WO3 (space group P21/c), N on O's site, on the 4e site with 2 W neighbours at a mean 1.97 Å, in the growth that favours it most, with chemical potentials relative to the elements of -1.03 eV for N and -2.3 eV for O
functional: r2SCAN with HSE06 band edges + a polaron self-interaction correction
remark: not checked against measurements
formation energy with Fermi level at valence band top (charge +4): -4.62 eV
formation energy with Fermi level in mid gap: 1.59 eV

3R-MoS2 (space group R3m), Ir on Mo's site, in the growth that favours it most, with chemical potentials relative to the elements of -0.39 eV for Ir and -1.77 eV for Mo
functional: r2SCAN+rVV10 with HSE06 band edges
remark: an unsure finite-size correction; not checked against measurements
formation energy with Fermi level at valence band top (charge -3): 6.98 eV